Simulation summary

With r²SCAN+rVV10, we obtain for the reaction SiCl4 → SiCl3* + Cl* (dissociative adsorption) on pristine Ru(0001) surface (periodic surface cell, 1.01 nm²) a net Bader charge of the reacting Ru atom at the saddle point of -0.04 e, a net Bader charge of the reacting Si atom at the saddle point of 2.79 e and a net Bader charge of the reacting Cl atom at the saddle point of -0.74 e.